Computed values

PBEsol gives defective BaTiO3 in the perovskite structure with 1 Ba vacancy and 2 Ti-site Ta per 8 f.u. (lowest arrangement found, stress-free, space group Cm, pseudocubic axes a ≤ b ≤ c) (remark: not checked against measurements; includes local shifts around the defects) a mean polar displacement of Ti along a of 0.075 Å, a mean polar displacement of Ti along b of 0.075 Å and a mean polar displacement of Ti along c of 0.124 Å. LAK on r²SCAN geometries predicts that a Zn atom (bonded to 4 O at 1.91 to 2.05 Å) in amorphous InGaZnO4 of low density (4.75 g/cm³) (defect-free, quenched sample 2) (remark: such values missed their lab check; a learned potential made the glass) has a quadrupole coupling C_Q of ⁶⁷Zn of -18.6 MHz. PBEsol on rescaled r²SCAN geometries predicts that a freestanding 0.84 nm (001) film of nickel monosilicide (NiSi) (space group Pnma) (12 atomic layers, both faces Si-terminated and cut 0.59 Å above the next Ni layer, with 5.9 Cl atoms/nm² adsorbed in an ordered layer on the top face, 300 K, current along [100]) (remark: not checked against measurements) has a ballistic conductance per width of 4.40 G₀/nm, a ballistic conductance per cross-sectional area of 0.409 ×10¹⁵ S/m², a ratio to the bulk's ballistic conductance per area of 0.626 and a ratio to the bulk's conductivity (at the same constant relaxation time) of 0.315. r²SCAN+rVV10 gives a free-standing (100) film of 4 cation layers cut from θ (C2/m) Al2O3 (indexed on a 11.8 × 2.9 × 5.6 Å cell, bare) (remark: not checked against measurements; the k-mesh can miss a band edge) an electron affinity (from the bulk band edge, mean of both faces) of 1.49 eV.